Computed values

We ran DFT (PBEsol) on a (1 1 0) slab of PbSi$_5$ (No. 12) (11.6-Å-thick slab) and found that its calculated band gap is 0.00 eV.
When In (No. 194) is calculated with PW91, the calculated band gap is 0.00 eV. Experiment gives In (I4/mmm) a band gap of 0 eV (a metal, no gap).
We ran hybrid DFT (HSE06) on B$_2$NP (No. 160) and found that its calculated band gap is 1.01 eV.
We ran DFT (PBEsol) on FeTa$_2$O$_6$ (No. 136) and found that its calculated band gap is 0.00 eV.